{"compound": "fcc Cu Σ3(111)[1-10] symmetric tilt GB (coherent twin) with Ti solute", "system": "sitting substitutionally on Cu positions, solute excess counted as 1.51 solute atoms per nm²", "method": "PBEsol + Landauer transport", "remark": "the same calculation in r2SCAN missed its lab check on pure metals' clean boundaries; the solute hardly binds there; the solute's site lies off the boundary plane; may not be converged", "increase in resistance-area product over the clean boundary [fΩ m²]": 0.254, "ASR (area-specific resistance) [fΩ m²]": 0.280, "R̄ [%]": 23.8, "area-normalized Landauer conductance [×10¹⁵ S/m²]": 0.8498}
{"compound": "W at the Σ5 (001) twist grain boundary in bcc Mo", "system": "substituting for Mo, 2.01 solute atoms per nm²", "method": "PBEsol + Landauer transport", "remark": "the same calculation in r2SCAN missed its lab check on pure metals' clean boundaries; the solute hardly binds there; the solute's site lies off the boundary plane; may not be converged", "increase in resistance-area product over the clean boundary [fΩ m²]": 0.020, "ASR (area-specific resistance) [fΩ m²]": 1.09, "R̄ [%]": 58.0, "area-normalized Landauer conductance [×10¹⁵ S/m²]": 0.5342}
{"compound": "Si-containing Σ7 (0001) CSL twist boundary in hcp Ru", "system": "sitting substitutionally on Ru positions, solute excess counted as 0.75 solute atoms per nm²", "method": "r²SCAN + Landauer transport", "remark": "this method missed its lab check on pure metals' clean boundaries; may not be converged", "increase in resistance-area product over the clean boundary [fΩ m²]": 0.011, "ASR (area-specific resistance) [fΩ m²]": 0.638, "R̄ [%]": 51.8, "area-normalized Landauer conductance [×10¹⁵ S/m²]": 0.8122}
{"compound": "Cl substituting for Ru at the Σ3 (112)[1-10] symmetric tilt grain boundary in CsCl-type RuAl", "system": "1.15 solute atoms per nm²", "method": "PBEsol + Landauer transport", "remark": "the same calculation in r2SCAN missed its lab check on pure metals' clean boundaries; may not be converged", "increase in resistance-area product over the clean boundary [fΩ m²]": 0.316, "ASR (area-specific resistance) [fΩ m²]": 0.938, "R̄ [%]": 56.2, "area-normalized Landauer conductance [×10¹⁵ S/m²]": 0.5986}
{"compound": "Zn at the Σ11 STGB (boundary plane (113), tilt axis [1-10]) in fcc Rh", "system": "sitting substitutionally on Rh positions, solute excess counted as 1.19 solute atoms per nm²", "method": "r²SCAN + Landauer transport", "remark": "this method missed its lab check on pure metals' clean boundaries; may not be converged", "increase in resistance-area product over the clean boundary [fΩ m²]": 0.047, "ASR (area-specific resistance) [fΩ m²]": 0.241, "R̄ [%]": 36.3, "area-normalized Landauer conductance [×10¹⁵ S/m²]": 1.505}